First-principles data

When PbLaO2Cl (I4mm, tetragonal) is calculated with DFT-PBEsol, the εs is 18.4.